When a shorted capacitor of wurtzite Al0.67Sc0.33N (0001) between V(001) electrodes (8 cation planes thick, ordered alloy with zigzag chains of the rarer cation, bcc V strained to fit the film, single domain, at the interface that the polarization points away from) is calculated with r2SCAN+rVV10 (remark: not checked against measurements; the electrode is strained by up to 5.4%; an interface reacted), the areal density of Sc(film)–V(electrode) contacts is 14.5 per nm², the shortest distance from a film scandium atom to an electrode vanadium atom is 2.71 Å and the average Sc–V contact length (Sc in the film, V in the electrode) is 3.11 Å.